| Compound | Method | Remark | Edge-diffusion jump rate per path along the base of the step at 25 °C [s⁻¹] | Edge-diffusion jump rate per path along the base of the step at 100 °C [s⁻¹] | Edge-diffusion jump rate per path along the base of the step at 250 °C [s⁻¹] | Edge-diffusion jump rate per path along the base of the step at 400 °C [s⁻¹] |
|---|---|---|---|---|---|---|
| adsorbed Sb monomer at a type-B step (triangular microfacet) on Ag(111) | transition-state theory on PBEsol with r²SCAN+rVV10's prefactor | the same calculation in r2SCAN+rVV10 missed its lab check on barriers | 96000 | 2.7e+06 | 1.2e+08 | 1e+09 |
| Ru/Au(100), single adatom at a close-packed step | transition-state theory on PBEsol with r²SCAN+rVV10's prefactor | the same calculation in r2SCAN+rVV10 missed its lab check on barriers; the adatom is metastable, as it's lower once it enters or rearranges the surface | 6.8 | 1600 | 820000 | 2.6e+07 |
| single Sb adatom at an A step (with a square microfacet) of Zn(0001) | transition-state theory on r²SCAN+rVV10 | this method missed its lab check on barriers | 900 | 72000 | 1.1e+07 | 1.7e+08 |